At the DFT (r2SCAN) level, diffusion of the interstitial H along the Σ3 (112)[1-10] symmetric tilt grain boundary in CsCl-type IrAl (remark: not checked against measurements) shows a segregation energy from the same defect in bulk IrAl (negative if bound) of -1.05 eV.